At the r2SCAN shifted to the HSE06 gap level, CsPuSbO6 [Imma] shows a long-wavelength refractive index of 2.05, a high-frequency dielectric constant of 4.22, a real refractive index (589 nm) of 2.15, an optical anisotropy Δn in the long-wavelength limit of 0.035, a birefringence at a wavelength of 589 nm of 0.063 and a direct absorption edge (α = 1 μm⁻¹) of 2.71 eV. According to r2SCAN meta-GGA, ZrSnO4 [I41/a] has an effective mass of holes in the a–b plane of 5.4 m_0 and a c-axis hole effective mass of 1.7 m_0.